Computed values

Q: What does DFT-r2SCAN give for rhombohedral Ni2O6TeZn (space group R3)?
A: The bulk modulus K is 173 GPa.

Task: estimate the DFT-PBE result for SmRh3 (space group R-3m).
Answer: bulk modulus K 160 GPa

Task: estimate the r2SCAN+rVV10 result for LaCBr (space group C2/m).
Answer: bulk modulus K 29 GPa

Q: What does DFT-r2SCAN give for cubic AsEu3N (space group Pm-3m)?
A: The bulk modulus K is 60 GPa.

Q: What does DFT-r2SCAN give for tetragonal Ir2KSb2 (space group I4/mmm) (treated as non-magnetic)?
A: The bulk modulus K is 47 GPa.

Q: What does DFT-r2SCAN give for tetragonal HgK2O2 (space group I4/mmm)?
A: The bulk modulus K is 34 GPa.

Task: estimate the DFT-r2SCAN result for NaCaScO3 (space group C2/m).
Answer: bulk modulus K 119 GPa

Q: What does DFT-PBE give for orthorhombic BiZr (space group Cmcm)?
A: The bulk modulus K is 84 GPa.

Task: estimate the r2SCAN+rVV10 result for orthorhombic Cu2Se4Th (space group Cccm).
Answer: bulk modulus K 72 GPa

Q: What does DFT-r2SCAN give for orthorhombic CoLaSn2 (space group Cmcm)?
A: The bulk modulus K is 85 GPa.

Q: What does DFT-r2SCAN give for hexagonal LaPt5 (space group P6/mmm)?
A: The bulk modulus K is 195 GPa.

Task: estimate the DFT-r2SCAN result for hexagonal HgTe2Zr (space group P63/mmc).
Answer: bulk modulus K 17 GPa

Task: estimate the DFT-r2SCAN result for Hf6InPb (space group P4/mmm).
Answer: bulk modulus K 112 GPa

Task: estimate the DFT-r2SCAN result for cubic EuO3Ta (space group Pm-3m).
Answer: bulk modulus K 204 GPa

Q: What does DFT-PBE give for Nd3CoNi2Ga3 (space group P-62m)?
A: The bulk modulus K is 83 GPa.

Task: estimate the DFT-r2SCAN result for hexagonal BGdOs3 (space group P63/mmc).
Answer: bulk modulus K 229 GPa

Task: estimate the DFT-r2SCAN result for monoclinic NbS2V (space group P21/m) (treated as non-magnetic).
Answer: bulk modulus K 147 GPa

Task: estimate the DFT-r2SCAN result for tetragonal Au7Li3Pt2 (space group P4/mmm).
Answer: bulk modulus K 133 GPa

Task: estimate the DFT-r2SCAN result for hexagonal Ga2GeMg3Yb3 (space group P-62m).
Answer: bulk modulus K 52 GPa

Task: estimate the DFT-r2SCAN result for cubic Hg2MgSc (space group Fm-3m).
Answer: bulk modulus K 77 GPa

Task: estimate the r2SCAN+rVV10 result for rhombohedral Ag3F6Na3O6W2 (space group R-3).
Answer: bulk modulus K 63 GPa

Task: estimate the DFT-r2SCAN result for Heusler GaRu2Ti.
Answer: bulk modulus K 232 GPa

Task: estimate the r2SCAN+rVV10 result for RbMnSb (space group P4/nmm).
Answer: bulk modulus K 25 GPa

Task: estimate the DFT-r2SCAN result for trigonal N2Tc3 (space group P3m1).
Answer: bulk modulus K 340 GPa

Q: What does r2SCAN+rVV10 give for rhombohedral CsRbSe (space group R-3m)?
A: The bulk modulus K is 15 GPa.

Q: What does r2SCAN+rVV10 give for orthorhombic InSrTe3Tl3 (space group Fmm2)?
A: The bulk modulus K is 28 GPa.

Task: estimate the r2SCAN+rVV10 result for triclinic O4RbScTi (space group P-1).
Answer: bulk modulus K 80 GPa

Task: estimate the DFT-r2SCAN result for KAlTiO4 (space group I-4).
Answer: bulk modulus K 39 GPa

Task: estimate the DFT-r2SCAN result for CsCaCo4As4 (space group P4/mmm).
Answer: bulk modulus K 54 GPa

Q: What does DFT-r2SCAN give for orthorhombic Lu7Ru2Te2 (space group Imm2)?
A: The bulk modulus K is 73 GPa.

Task: estimate the DFT-r2SCAN result for Lu2O2Te (space group I4/mmm).
Answer: bulk modulus K 92 GPa

Q: What does DFT-r2SCAN give for trigonal ClILi2 (space group P3m1)?
A: The bulk modulus K is 19 GPa.